Simulation summary

Co4W2Si3Ge [Amm2, orthorhombic]; SevenNet-l3i5 (machine-learned potential); formation enthalpy -0.11 eV atom⁻¹
ZrRhPdAl [I-4m2, tetragonal]; PBEsol (remark: doubtful: the average over energy may be far from the value at the Fermi level itself, and can even change the other way); density of states within about 0.4 eV of the Fermi energy 0.555 states/eV per atom
CaSn2Br6 [C2/m]; HSE06; calculated largest eigenvalue gap in the neighborhood of the Fermi level 3.142 eV; calculated HOMO-LUMO gap 3.142 eV
W2Cr2CN3 [P-6m2, hexagonal], B-on-C substitution, 1 in 4; r2SCAN; energy of substitution -0.22 eV
BiSb3Se4Te2 [Cm, monoclinic], two-dimensional (2D) nanosheet, 1 layer; LDA; ionization potential (IP) 5.74 eV
Sr3Nb2O8 [R-3m, rhombohedral]; SevenNet-l3i5+D3(BJ) (machine-learned potential); formation enthalpy -2.88 eV atom⁻¹
RuCrO4 [Cmmm, orthorhombic], (010)-oriented surface, 9.6 Å film; PBEsol (remark: doubtful); γ_surf 0.99 J/m2
Na3LuCl6 [R3, rhombohedral], neutral Cl vacancy (site 1 of 2), 30-atom cell, from the pure elements; SevenNet-0 (machine-learned potential); ΔE_f 3.26 eV